Simulation summary

Compound & Space group & Theory & Result \\
\hline
C$_{14}$H$_{32}$Br$_{6}$P$_{2}$Se & P$\bar{1}$, no. 2 & r2SCAN+rVV10 & electrons per atom (filled shells, Br 4p) 5.3; band centre from the valence band top (filled shells, Br 4p) -2.45 eV \\
ScTiNi$_{4}$Ga$_{2}$ & P$\bar{6}$m2, no. 187 & r²SCAN & electrons per atom (filled shells, Ga 4s) 1.3; band centre from the Fermi level (filled shells, Ga 4s) -7.18 eV; electrons per atom (filled shells, Ga 4p) 2.7; band centre from the Fermi level (filled shells, Ga 4p) -3.22 eV \\
Ti$_{2}$Pt$_{2}$GaSb & I$\bar{4}$2d, no. 122 & r²SCAN & electrons per atom (filled shells, Ti 3d) 2.8; band centre from the valence band top (filled shells, Ti 3d) -1.76 eV; electrons per atom (filled shells, Pt 5d) 8.9; band centre from the valence band top (filled shells, Pt 5d) -4.07 eV; electrons per atom (filled shells, Ga 4s) 1.3; band centre from the valence band top (filled shells, Ga 4s) -6.39 eV \\
LaNi$_{10}$Si$_{2}$ & Immm, no. 71 & r²SCAN & electrons per atom (filled shells, La 5d) 2.6; band centre from the Fermi level (filled shells, La 5d) -3.17 eV; electrons per atom (filled shells, La 4f) 0.3; band centre from the Fermi level (filled shells, La 4f) -1.97 eV; electrons per atom (filled shells, Ni 3d) 8.9; band centre from the Fermi level (filled shells, Ni 3d) -1.97 eV \\
Na5Cr(PO4)2F2 & P-3 & r2SCAN+U & electrons per atom (filled shells, Cr 3d) 4.0; band centre from the valence band top (filled shells, Cr 3d) -2.33 eV; electrons per atom (filled shells, P 3p) 1.1; band centre from the valence band top (filled shells, P 3p) -5.24 eV; electrons per atom (filled shells, O 2p) 5.1; band centre from the valence band top (filled shells, O 2p) -3.01 eV \\
Li$_{4}$AgNp$_{3}$Se$_{8}$ & R$\bar{3}$m, no. 166 & r²SCAN & electrons per atom (filled shells, Ag 4d) 9.8; band centre from the Fermi level (filled shells, Ag 4d) -3.52 eV; electrons per atom (filled shells, Np 6d) 2.2; electrons per atom (filled shells, Np 5f) 4.0; band centre from the Fermi level (filled shells, Np 5f) -1.09 eV; electrons per atom (filled shells, Se 4p) 4.7 \\
Ba$_{2}$AgAu$_{4}$Ge$_{3}$ & P$\bar{4}$m2, no. 115 & r²SCAN & electrons per atom (filled shells, Ge 4s) 1.7; band centre from the Fermi level (filled shells, Ge 4s) -8.35 eV; electrons per atom (filled shells, Ge 4p) 3.3; band centre from the Fermi level (filled shells, Ge 4p) -2.88 eV \\
α-cristobalite beryllium difluoride & P4$_{1}$2$_{1}$2, no. 92 & r²SCAN & electrons per atom (filled shells, F 2p) 5.6; band centre from the valence band top (filled shells, F 2p) -1.73 eV \\
Ag$_{2}$FeGeS$_{4}$ & I$\bar{4}$2m, no. 121 & r²SCAN & electrons per atom (filled shells, Ge 4p) 2.1; electrons per atom (filled shells, S 3p) 4.8; band centre from the valence band top (filled shells, S 3p) -3.70 eV \\
Pd$_{9}$Ga$_{2}$Sb & P4/mmm, no. 123 & r²SCAN & electrons per atom (filled shells, Pd 4d) 9.3; band centre from the Fermi level (filled shells, Pd 4d) -2.71 eV; electrons per atom (filled shells, Ga 4s) 1.2; band centre from the Fermi level (filled shells, Ga 4s) -6.30 eV; electrons per atom (filled shells, Ga 4p) 1.9; band centre from the Fermi level (filled shells, Ga 4p) -3.76 eV \\
RbKTe$_{5}$ & Cm, no. 8 & r2SCAN+rVV10 & electrons per atom (filled shells, Te 5p) 4.3; band centre from the valence band top (filled shells, Te 5p) -2.65 eV \\
AgBi2Se3F & P21/m & r²SCAN & electrons per atom (filled shells, Se 4p) 4.6; band centre from the valence band top (filled shells, Se 4p) -2.44 eV; electrons per atom (filled shells, F 2p) 5.6; band centre from the valence band top (filled shells, F 2p) -5.10 eV \\
NaHS$_{3}$ & P2$_{1}$, no. 4 & r²SCAN & electrons per atom (filled shells, H 1s) 0.6; band centre from the valence band top (filled shells, H 1s) -6.30 eV; electrons per atom (filled shells, S 3p) 4.4; band centre from the valence band top (filled shells, S 3p) -3.37 eV \\
Ba$_{2}$MgPd$_{4}$Bi$_{3}$ & P$\bar{4}$m2, no. 115 & r2SCAN+rVV10 & electrons per atom (filled shells, Bi 6p) 3.9; band centre from the Fermi level (filled shells, Bi 6p) -2.87 eV \\
ZrTaRu$_{2}$ & Fm$\bar{3}$m, no. 225 & r²SCAN & electrons per atom (filled shells, Zr 4d) 2.9; band centre from the Fermi level (filled shells, Zr 4d) -3.57 eV; electrons per atom (filled shells, Ta 5d) 3.7; band centre from the Fermi level (filled shells, Ta 5d) -3.54 eV; electrons per atom (filled shells, Ru 4d) 7.3; band centre from the Fermi level (filled shells, Ru 4d) -3.47 eV \\
NiCu$_{2}$Zn & P4/mmm, no. 123 & r²SCAN & electrons per atom (filled shells, Ni 3d) 9.0; band centre from the Fermi level (filled shells, Ni 3d) -1.63 eV; electrons per atom (filled shells, Cu 3d) 9.8; band centre from the Fermi level (filled shells, Cu 3d) -3.21 eV; electrons per atom (filled shells, Zn 3d) 10; band centre from the Fermi level (filled shells, Zn 3d) -7.55 eV \\
PaAsS$_{4}$ & C2, no. 5 & r2SCAN+rVV10 & electrons per atom (filled shells, S 3p) 4.3; band centre from the valence band top (filled shells, S 3p) -2.17 eV \\
Mn$_{2}$P$_{4}$O$_{13}$ & C222$_{1}$, no. 20 & r2SCAN+U & electrons per atom (filled shells, Mn 3d) 4.8; band centre from the valence band top (filled shells, Mn 3d) -3.42 eV; electrons per atom (filled shells, P 3p) 1.1; band centre from the valence band top (filled shells, P 3p) -6.00 eV; electrons per atom (filled shells, O 2p) 5.0; band centre from the valence band top (filled shells, O 2p) -3.43 eV \\
Cs$_{2}$AgPdBr$_{5}$ & P4/mmm, no. 123 & r2SCAN+rVV10 & electrons per atom (filled shells, Cs 5p) 6.0; band centre from the valence band top (filled shells, Cs 5p) -7.34 eV; electrons per atom (filled shells, Ag 4d) 9.8; band centre from the valence band top (filled shells, Ag 4d) -2.95 eV; electrons per atom (filled shells, Pd 4d) 9.0; band centre from the valence band top (filled shells, Pd 4d) -1.72 eV \\
Na$_{3}$Sc$_{2}$TiTe$_{6}$ & C2/m, no. 12 & r2SCAN+rVV10 & electrons per atom (filled shells, Sc 3d) 1.7; electrons per atom (filled shells, Ti 3d) 2.7; band centre from the valence band top (filled shells, Ti 3d) -1.77 eV; electrons per atom (filled shells, Te 5s) 1.8; band centre from the valence band top (filled shells, Te 5s) -10.96 eV; electrons per atom (filled shells, Te 5p) 4.9 \\
TbPaGe2O8 & I-4m2 & r²SCAN & electrons per atom (filled shells, Ge 4s) 0.6; band centre from the valence band top (filled shells, Ge 4s) -6.51 eV; electrons per atom (filled shells, Ge 4p) 0.9; band centre from the valence band top (filled shells, Ge 4p) -3.57 eV; electrons per atom (filled shells, O 2p) 4.9; band centre from the valence band top (filled shells, O 2p) -1.86 eV \\
MgGa$_{7}$ & Fm$\bar{3}$m, no. 225 & r²SCAN & electrons per atom (filled shells, Ga 4s) 1.3; band centre from the Fermi level (filled shells, Ga 4s) -5.37 eV; electrons per atom (filled shells, Ga 4p) 1.9; band centre from the Fermi level (filled shells, Ga 4p) -4.25 eV \\
Ca$_{3}$Cu$_{7}$Ge$_{4}$ & Imm2, no. 44 & r²SCAN & electrons per atom (filled shells, Cu 3d) 9.8; band centre from the Fermi level (filled shells, Cu 3d) -3.10 eV; electrons per atom (filled shells, Ge 4s) 1.6; band centre from the Fermi level (filled shells, Ge 4s) -8.69 eV; electrons per atom (filled shells, Ge 4p) 3.6; band centre from the Fermi level (filled shells, Ge 4p) -2.97 eV \\
LaMnRuSi$_{2}$ & I$\bar{4}$m2, no. 119 & r²SCAN & electrons per atom (filled shells, Ru 4d) 7.5; band centre from the Fermi level (filled shells, Ru 4d) -2.51 eV; electrons per atom (filled shells, Si 3p) 2.9; band centre from the Fermi level (filled shells, Si 3p) -3.17 eV \\
YHfSi & P4/nmm, no. 129 & r²SCAN & electrons per atom (filled shells, Y 4d) 2.0; band centre from the Fermi level (filled shells, Y 4d) -1.75 eV; electrons per atom (filled shells, Hf 5d) 3.1; band centre from the Fermi level (filled shells, Hf 5d) -1.67 eV; electrons per atom (filled shells, Si 3p) 3.2; band centre from the Fermi level (filled shells, Si 3p) -2.35 eV \\
Rb4ThMo4O16 & C2/c & r²SCAN & electrons per atom (filled shells, Rb 4p) 6.0; band centre from the valence band top (filled shells, Rb 4p) -8.19 eV; electrons per atom (filled shells, Th 6d) 1.3; band centre from the valence band top (filled shells, Th 6d) -3.22 eV; electrons per atom (filled shells, Th 5f) 0.6; band centre from the valence band top (filled shells, Th 5f) -1.97 eV \\
Sc$_{2}$CuAl$_{3}$ & Pmm2, no. 25 & r²SCAN & electrons per atom (filled shells, Sc 3d) 1.9; band centre from the Fermi level (filled shells, Sc 3d) -1.68 eV; electrons per atom (filled shells, Cu 3d) 9.7; band centre from the Fermi level (filled shells, Cu 3d) -3.24 eV; electrons per atom (filled shells, Al 3p) 2.5; band centre from the Fermi level (filled shells, Al 3p) -2.80 eV \\
Au$_{8}$Zn$_{2}$Al & C2/m, no. 12 & r²SCAN & electrons per atom (filled shells, Au 5d) 9.7; band centre from the Fermi level (filled shells, Au 5d) -4.78 eV; electrons per atom (filled shells, Zn 3d) 10; band centre from the Fermi level (filled shells, Zn 3d) -7.74 eV; electrons per atom (filled shells, Al 3p) 2.6; band centre from the Fermi level (filled shells, Al 3p) -4.44 eV \\
La$_{2}$Ni$_{16}$Cu & R3m, no. 160 & r²SCAN & electrons per atom (filled shells, Cu 3d) 9.7; band centre from the Fermi level (filled shells, Cu 3d) -2.96 eV \\
VFe$_{14}$Ge & Cmmm, no. 65 & r²SCAN & electrons per atom (filled shells, Ge 4p) 3.4; band centre from the Fermi level (filled shells, Ge 4p) -4.62 eV \\
monoclinic CeAg2Se3 (cerium silver selenide) & No. 11 & r2SCAN+rVV10 & electrons per atom (filled shells, Ag 4d) 9.8; band centre from the valence band top (filled shells, Ag 4d) -3.73 eV; electrons per atom (filled shells, Ce 5d) 2.1; electrons per atom (filled shells, Ce 4f) 1.1; band centre from the valence band top (filled shells, Ce 4f) -1.02 eV; electrons per atom (filled shells, Se 4p) 4.6 \\
Ru$_{2}$MnGe & P4/mmm, no. 123 & r²SCAN & electrons per atom (filled shells, Ru 4d) 7.5; band centre from the Fermi level (filled shells, Ru 4d) -2.79 eV; electrons per atom (filled shells, Mn 3d) 5.5; band centre from the Fermi level (filled shells, Mn 3d) -2.96 eV; electrons per atom (filled shells, Ge 4s) 1.3; band centre from the Fermi level (filled shells, Ge 4s) -10.02 eV \\